RuCp2 adsorbed on GaAs(100)-(2×2), ending in As-S pairs (coverage 0.78 per nm², intact) was studied in HSE06-D3//r²SCAN+rVV10 (remark: not checked against measurements), where its E_slab+ads − E_slab − E_ads,free equals -0.83 eV. Within r²SCAN with HSE06 band edges, Cl in an interstitial position in ordered Ga0.125Al0.875N [Cm, No. 8] (an ordered alloy, in the growth that favours it most, with chemical potentials relative to the elements of -1.69 eV for Cl) (remark: a lower state may be missing; not converged with the cell's size; not checked against measurements) is found to have an E_form at the VBM (q = 0) of 9.19 eV, an E_form at the VBM (q = -2) of 17.95 eV and an E_form at the VBM (q = -3) of 23.42 eV. the reaction AlH3(N(CH3)3)* → AlH3* + N(CH3)3* on Al/Rh-terminated RhAl(110) precovered with 15.8 Rh per nm² (1.01 nm² cell) was studied in harmonic transition-state theory on r²SCAN+rVV10//rev-vdW-DF2 (remark: the same calculation in rev-vdW-DF2 missed its lab check on clean surfaces' barriers; only an estimate, as no saddle converged; may be too fast, as any rise to the separated fragments isn't counted), where its log10 of the reactive sticking coefficient at 300 °C equals 0.0. A Zn atom (bonded to 4 O; 2.64 Å from the defect) at an O vacancy holding one H (charge -1; as H on metal; the missing O was bonded to 2 Ga and 1 Zn; nearest metals Ga at 1.5 Å, Ga at 1.5 Å, Zn at 2.1 Å, Zn at 3.5 Å and Zn at 3.6 Å) in a-In–Ga–Zn–O with cation ratio In:Ga:Zn = 1:4:1 was studied in r²SCAN (remark: such values missed their lab check; a learned potential made the glass; metals trap two of the electrons, and in HSE06 such forms are almost never as stable as charge +1), where its ⁶⁷Zn quadrupolar coupling constant C_Q equals 39.8 MHz and its EFG asymmetry parameter η equals 0.66. Within PBEsol on r²SCAN geometries, the recoil ejection of H from the surface of fully H-terminated Si(110) surface dosed with a further 4.8 H atoms per nm² (kick along the outward normal to the H atom, which has 1 H-Si bond to the surface and is outermost, 1.25 nm² cell at 0 K) (remark: the same calculation in r2SCAN missed its lab check on differences between elements' cohesive energies) is found to have an E_removal (neutral H to infinite separation, unrelaxed) of 3.84 eV. Ta(CH3)3(NH2)Cl2 adsorbed on the N-terminated (10-11) surface of ε-TaN was studied in RPBE//rev-vdW-DF2 (remark: the same calculation in rev-vdW-DF2 missed its lab check; a bond is so stretched that an adsorbate may be little more than its pieces; a pose with a barely broken bond is lower; some starts fell apart, so it may be short-lived), where its formation energy with Ta(s), CH4(g), HCl(g), NH3(g) and H2(g) as reference species equals -0.15 eV. a single Ti adatom at a close-packed step on the Pt(100) surface was studied in transition-state theory on r²SCAN+rVV10 (remark: this method missed its lab check on barriers; the adatom is metastable, as it's lower once it enters or rearranges the surface; the program warned about an electronic state), where its intralayer hop rate per path on the terrace, 25 °C equals 4e-12 s⁻¹, its intralayer hop rate per path on the terrace, 100 °C equals 2.7e-07 s⁻¹, its intralayer hop rate per path on the terrace, 250 °C equals 0.084 s⁻¹ and its intralayer hop rate per path on the terrace, 400 °C equals 94 s⁻¹. Within ωB97M-V//r²SCAN+rVV10, the reaction LaBr* + Cl* + HBr(g) → LaBr2* + HCl(g) at a top La atom (originally bonded to 8 Cl) on LaCl3 (10-10) (1.96 nm² cell) (remark: not checked against measurements) is found to have a ΔE_uptake of the ligand of -0.09 eV. Nb at the Si position in zinc blende Si0.5Ge0.5 (an ordered alloy, charge -1, spin 1, about Td symmetry, nucleus: Si with 4 Ge at 2.40 Å, 6.79 Å from the atom with the most spin, mean of 12 alike, the lower in isotropic coupling's size of 2 such) was studied in r²SCAN on HSE06 geometries, where its spin-up minus spin-down electron count in the atom's Voronoi cell equals 0.001 electrons. the aqueous half-reaction [Cu(C9H6NO)(H2O)3]⁺ + e⁻ ⇌ [Cu(C9H6NO)(H2O)] + 2 H2O (ligand, in any protonation state: 8-hydroxyquinolinate) was studied in PBE0-D3(BJ)/SMD//B3LYP-D4 with 12 explicit outer waters (remark: the method's mean absolute error on like measurements is 0.19 V), where its standard reduction potential vs. SHE equals -0.01 V. O interstitial in amorphous In-Ga-O (In:Ga = 1:1) (at a site where it rests at charge 0 as a peroxide ion, with O bonded to Ga at 1.94 Å, In at 2.27 Å, and O bonded to Ga at 1.89 Å, Ga at 2.07 Å) was studied in HISS (remark: a learned potential made the glass; not checked against measurements, and a related check on crystals missed; a single hole may be bound too weakly; one site in one model), where its (0/−1) thermodynamic transition level below the conduction band edge equals 0.58 eV, its (−1/−2) thermodynamic transition level below the conduction band edge equals 1.53 eV, its (0/−1) thermodynamic transition level above the valence band edge equals 3.04 eV and its (−1/−2) thermodynamic transition level above the valence band edge equals 2.09 eV. P on Ta's site at the ⟨100⟩ edge dislocation in Ta [Im-3m] (Burgers vector ⟨100⟩, line along ⟨011⟩, glide plane (011), one defect per 9.3 Å of line) was studied in PBEsol (remark: the same calculation in r2SCAN missed its lab check), where its defect–dislocation binding energy, positive for attraction equals 2.98 eV. Na at the Cu(111)/β-Si3N4(0001) coincidence interface (one solute atom per 0.50 nm², matched at 9:1 surface cells, rotated by 0°, Si3N4 strained by -0.3% and -0.3%) was studied in PBEsol (remark: the same calculation in r2SCAN missed its lab check; an idealized interface, with no sites tried inside the Si3N4; the conductor would break within itself first; the fracture surfaces are metastable; includes a transfer of charge that parted faces wouldn't have), where its free-surface minus interface segregation energy per solute atom (Rice-Wang, negative = embrittling), with the solute on the Si3N4 fracture surface equals -2.23 eV. Within r²SCAN, a missing Ga atom paired with S at the O position in beta-Ga2O3 (charge -3, on the Ga site with 4 O at 1.84 to 1.87 Å, the Ga site with 4 O at 1.84 to 1.87 Å, the Ga site with 4 O at 1.84 to 1.87 Å and the O site with 3 Ga at 1.84 to 1.94 Å) (remark: such values missed their lab check) is found to have an oxygen 1s initial-state core-level shift (CLS) in binding energy with respect to the pristine crystal, for the one atom with the lower value among 2 inequivalent types 3.9 Å from the center of the defect of -1.45 eV, an initial-state O 1s core-level binding energy shift relative to the pristine crystal for an atom 3.9 Å from the defect center (higher value of 2 inequivalent site types at that distance) of -1.38 eV and an initial-state ΔBE(O 1s) vs. defect-free crystal (single atom at r = 5.5 Å from defect center) of -2.09 eV. SiMe3Cl adsorbed on GaN(10-10), with one NH2 on each top Ga and one H on each top N (coverage 1.01 per nm², intact) was studied in rev-vdW-DF2//r²SCAN+rVV10 (remark: not checked against measurements), where its E_slab+ads − E_slab − E_ads,free equals -0.37 eV. Hf on Si's site next to interstitial Na in alpha-quartz SiO2 [P3221] (net spin 1 μB at charge 0 and 0 μB at charge -1) was studied in HSE06 (remark: one charge is never the lowest (negative U); a lower electronic state was found; one vibration describes it poorly; such values missed their lab check), where its S_HR in charge state 0, from the geometry of charge state -1 equals 75, its effective phonon energy ħΩ in charge state 0, along the 0/-1 configuration coordinate equals 36 meV, its S_HR in charge state -1, from the geometry of charge state 0 equals 81, its effective phonon energy ħΩ in charge state -1, along the 0/-1 configuration coordinate equals 32 meV and its full width at half maximum of the emission band at 0 K for hole capture at charge -1 equals 0.52 eV. the reaction Ru(MeCp)2* + O* → Ru(MeCp)* + cyclo[C(CH3)(O)CHCHCHCH]* on Ru(0001) precovered with 7.5 O per nm² (1.59 nm² cell) was studied in optB88-vdW//rev-vdW-DF2 (remark: the same calculation in rev-vdW-DF2 missed its lab check on clean surfaces' barriers; only an estimate, as no saddle converged; the clean surface's cell may differ in width; the clean surface's value is doubtful; it binds differently on the clean surface), where its TS energy shift, covered minus clean surface, gas-referenced equals 1.99 eV. aqueous-phase oxidative attack of H2SO5 on the Ge–Ge bond of a Ge(GeH3)2(OH)-GeH3 cluster representing germanium (3 further explicit waters, etchant at 1 mol/L, its parts already together, one-step oxidation) was studied in ωB97M-V/SMD//B3LYP-D4 (remark: this method missed its lab check; probably too high, as this functional overestimates saddles with a long O-O bond), where its Gibbs energy barrier ΔG‡ from separated reactants, Ge-Ge and O-O rupture with 2 Ge-O bonds formed and H transfer, 25 °C equals 107.7 kJ mol⁻¹. Within r²SCAN, an O atom (bonded to 1 In and 2 Ga at 1.90 to 2.07 Å) in a-In–Ga–Zn–O with cation ratio In:Ga:Zn = 3:2:1 (defect-free, quenched sample 3) (remark: such values missed their lab check; a learned potential made the glass) is found to have a nuclear quadrupole coupling constant C_Q of ¹⁷O of 4.15 MHz and an EFG asymmetry parameter η of 0.44. Within r²SCAN, a Ga atom (bonded to 4 O; 3.15 Å from the defect) at interstitial H (charge -1; as a hydroxyl; nearest metals Zn at 2.4 Å, In at 2.5 Å, Zn at 2.6 Å, Zn at 3.0 Å and In at 3.0 Å) in a-In–Ga–Zn–O with cation ratio In:Ga:Zn = 2:1:2 (remark: not checked against measurements; a learned potential made the glass; it may ionize in a larger cell; metals trap two of the electrons, and in HSE06 such forms are almost never as stable as charge +1; includes a lasting rearrangement of the glass; without the cell's charged background, about 0.2 eV higher per unit of positive charge; with the core hole its sign may differ) is found to have a Ga 1s binding energy shift without final-state effects, relative to the Ga average in the defect-free film of 0.10 eV and a defect-induced initial-state shift in the Ga 1s binding energy of the same atom of 0.04 eV. a WSSe/WSSe bilayer in AbA AbA stacking whose lower layer has its S side up and upper layer its S side down, sequence Se-W-S then S-W-Se from the bottom (under a vertical pressure of 4 GPa, sites lettered from the bottom, anions in capitals) was studied in r²SCAN+rVV10 (remark: not checked against measurements), where its relative stacking enthalpy (AbA BcB set to zero) equals 201.57 meV per unit cell and its vertical separation between the closest atomic planes of neighboring layers equals 3.321 angstrom. a cluster of 3 Sb atoms on W(110) precovered with 0.5 ML of O at threefold sites in a (2×1) pattern (lowest heaped or upright form) was studied in r²SCAN+rVV10, where its closest Sb···Sb contact within the cluster equals 2.69 angstrom, its shortest distance to a surface O atom equals 2.38 angstrom, its sum of the Bader charges of the cluster atoms equals 0.30 e, its net Hirshfeld spin moment of the cluster equals 0.0 μ_B and its adhesion energy relative to the free cluster frozen in its supported geometry (positive = bound) equals 2.25 eV. The band of the rock of CH3 bonded to N (the highest in wavenumber of 3 such; one mode per cell) at the reacting site before the step SiMe3* → SiMe2* + Me* (earlier: SiMe3(NMe2) dissociates at its bond to NMe2) on bare (111)-oriented Ir (1.0 nm² cell) was studied in r²SCAN+rVV10 (remark: not checked against measurements), where its infrared intensity per cell for polarization perpendicular to the surface equals 0.7 km/mol. the reaction NiCp(NO)* → Ni(Cp)* + NO* on Al/Ni-terminated NiAl(110) precovered with 3.0 (Cp) per nm² (1.64 nm² cell) was studied in harmonic transition-state theory on rev-vdW-DF2 (remark: this method missed its lab check on clean surfaces' barriers; may be too fast, as any rise to the separated fragments isn't counted), where its log10 of the forward rate constant in s⁻¹ at 200 °C equals 3.6, its log10 of the forward rate constant in s⁻¹ at 300 °C equals 5.3 and its log10 of the forward rate constant in s⁻¹ at 400 °C equals 6.4.